crystal  case  theory  remark  binding energy (positive if bound) relative to interstitial H 8.3 Å into the Si0.75Ge0.25 (Fermi level at the VBM of Si0.75Ge0.25) [eV]  binding energy (positive if bound) relative to interstitial H 8.3 Å into the Si0.75Ge0.25 (Fermi level at mid-gap of Si0.75Ge0.25) [eV]  binding energy (positive if bound) relative to interstitial H 8.3 Å into the Si0.75Ge0.25 (Fermi level at the CBM of Si0.75Ge0.25) [eV]
N on Si's site with added H near the interface of pseudomorphic Si0.75Ge0.25 on Si(001)  7.9 Å from interface 1 on the Si0.75Ge0.25 side  HSE06  one site in one model; the passivant doesn't stay bonded at the defect; not checked against measurements  1.36  1.97  1.19